At the DFT (r2SCAN) level, Ta5Nb3Pt2 (Amm2) shows a mean interatomic distance between niobium and its 14 nearest neighbouring atoms of 3.030 Å. At the DFT (r2SCAN) level, orthorhombic AuNb₃Ta (#65) shows a mean interatomic distance between niobium and its 14 nearest neighbouring atoms of 3.042 Å. According to DFT (r2SCAN), orthorhombic In₂Rh₄NbTa₃ (#38) has a mean interatomic distance between niobium and its 14 nearest neighbouring atoms of 2.960 Å. According to DFT (r2SCAN), monoclinic Al₄Au₄V₃Nb (#12) (remark: not the ground state) has a mean interatomic distance between niobium and its 14 nearest neighbouring atoms of 2.929 Å and a mean interatomic distance between vanadium and its 14 nearest neighbouring atoms of 2.907 Å.